Simulation summary

| Formula | Case | Functional | Remark | Result |
|---|---|---|---|---|
| AB-type Ir-on-Ir(111) thermal ALD (A = Ir(acac)3, B = HCHO) | doses: 10 Pa for 2 s then 100 Pa for 10 s, with 5 s purges, acac: acetylacetonate | a mean-field microkinetic model on r²SCAN+rVV10//rev-vdW-DF2 (worse than guessing on published processes) | this model missed its lab check; the model has no sink for the precursor's carbon, so any that stays limits growth; no growth of Ir, with solid C favoured; that may be false, as this functional puts deposition too far uphill | net number of Ir atoms deposited per unit area per cycle at 100 °C 0.00 atoms/nm² |
| thermal ALD of IrSi on Si-terminated IrSi(011) (axes b < a < c) from Ir(CH2CHCH2)3, then SiH4 | doses: 10 Pa for 2 s then 100 Pa for 10 s, with 5 s purges | a mean-field microkinetic model on optB88-vdW//rev-vdW-DF2 (worse than guessing on published processes) | this model missed its lab check; growth from the precursor alone may be false; the model has no sink for the precursor's carbon, so any that stays limits growth; unlimited, CVD-like growth from an endless supply of gas, off the film's composition, with solid C favoured | net number of Ir atoms deposited per unit area per cycle at 300 °C 7.8 atoms/nm²; net number of Si atoms deposited per unit area per cycle at 300 °C 13 atoms/nm²; net number of Ir atoms deposited per unit area per cycle at 400 °C 120 atoms/nm²; net number of Si atoms deposited per unit area per cycle at 400 °C 200 atoms/nm² |